Calculated properties

We ran r²SCAN on diffusion of interstitial P in bixbyite yttrium(III) oxide (+5 charge state) (remark: r2SCAN's barrier changed by -0.50 eV from the smaller supercell to the larger, so it may not be converged in the cell's size) and found that its migration barrier for 3D diffusion is 2.65 eV. We ran HSE06 on diffusion of interstitial Ru in polar orthorhombic hafnium dioxide (+2 charge state) and found that its migration barrier Em in the [0 0 1] direction is 3.80 eV. When Ti migration by the interstitial mechanism in SiC (4H, charge +2, unpaired electrons: 2) is calculated with r²SCAN (remark: this method missed its lab check), the migration barrier in the (0 0 1) plane is 3.00 eV. When diffusion of interstitial Cd in ordered CdTe0.875Se0.125 [F-43m, No. 216] (ion charge: 2, path: the easiest) is calculated with r2SCAN+rVV10 on a learned potential's paths, the Em is 0.49 eV. When diffusion of interstitial O in ordered zincblende Si0.5Ge0.5 (neutral) is calculated with RPA+ on HSE06's orbitals (remark: The final single points moved r2SCAN's barrier by -0.16 eV, so it depends on the k-points, or on which electronic state a run finds; HSE06's own value at that k-point differs by 0.45 eV from that with the cell's usual sampling, so the defect's levels disperse or its state differs; The program warned of gap_may_close), the activation energy for 3D migration is 2.27 eV. We ran HSE06 on a learned potential's paths on migration of the Sr vacancy in Sr5Ta4O15 [P-3c1, No. 165] (ion charge: 2, path: the easiest) and found that its Em is 0.61 eV. When diffusion of the N_O-V_O complex in θ-aluminium oxide (+1 charge state) is calculated with r²SCAN, the migration barrier Em in the [0 1 0] direction is 2.97 eV, the highest transition-state energy among solute hops is 2.57 eV, the diffusion barrier in the (1 0 0) plane (upper limit) is 3.48 eV and the three-dimensional diffusion barrier (upper limit) is 3.68 eV. When diffusion of interstitial Mo in zircon-type ZrSiO4 (+2 charge state, unpaired electrons: 2) is calculated with r²SCAN, the migration barrier Em in the [0 0 1] direction is 1.11 eV and the three-dimensional diffusion barrier (upper limit) is 3.69 eV.